DFT results

Task: estimate the r2SCAN result for the neutral H_i defect in V2HfSr3O9 (space group #164) (supercell size: 30 atoms, reference: pure elements) (remark: doubtful).
Answer: formation energy E_f 3.20 eV

Task: estimate the r2SCAN result for S substituting for C (next to 2 Hf and 4 Ta) in HfTa4C5 (space group I4/m) (1 in 15).
Answer: ΔE_sub 1.36 eV

Q: What does HSE06 give for YSeO3F (space group #14)?
A: The theoretical bandgap is 5.90 eV.

Task: estimate the r2SCAN result for the (11-20) surface of LiAuC2 (space group P-6m2) (16.9 Å film).
Answer: theoretical smallest valence-to-conduction band gap at the same k-point 1.241 eV